Simulation summary

Formula & Case & Method & Remark & Result \\
\hline
α-cristobalite SiO2(101) with 4.9 single silanols per nm² & reaction O-SiH2(SiH3)* + NH3 → O-SiH2(NH2)* + SiH4 (co-reactant's ligand exchange; following O-H* + Si3H8 → O-SiH2(SiH3)* + SiH4; the grafted Si is bonded to one O of the surface), 1.63 nm² cell & transition-state theory on RPBE//r2SCAN+rVV10 & r2SCAN+rVV10 missed its lab check on barriers; a higher saddle may lie on the way & log10 of the rate constant (s⁻¹) for reaction from the adsorbed state at 300 °C -3.0; log10 of the rate constant (s⁻¹) for reaction from the adsorbed state at 400 °C -0.8 \\
β-Si$_{3}$N$_{4}$(0001) with mixed NH$_{2}$ (6.0 per nm²) and NH (6.0 per nm²) termination & reaction N-H* + NiCp2 → N-Ni(C5H5)* + CpH (first ligand exchange), 1.50 nm² supercell & transition-state theory on rev-vdW-DF2//r2SCAN+rVV10 & r2SCAN+rVV10 missed its lab check on barriers; a second program differs on some of this step's energies & log10 of the rate constant in s⁻¹ from the adsorbed state at 100 °C -9.8; log10 of the rate constant in s⁻¹ from the adsorbed state at 200 °C -5.1; log10 of the rate constant in s⁻¹ from the adsorbed state at 300 °C -2.0; log10 of the rate constant in s⁻¹ from the adsorbed state at 400 °C 0.2 \\